orthorhombic IrAsS (Pca21, orthorhombic) by r2SCAN+rVV10 => net spin moment 0.00 Bohr magnetons per atom
tetragonal PdAg4Zn4In (P4mm, tetragonal) by r²SCAN => net spin moment 0.00 Bohr magnetons per atom
hexagonal WRh3 (P63/mmc, hexagonal) by r²SCAN => net spin moment 0.00 Bohr magnetons per atom
orthorhombic ScZnAl (Imma, orthorhombic) by r²SCAN => net spin moment 0.00 Bohr magnetons per atom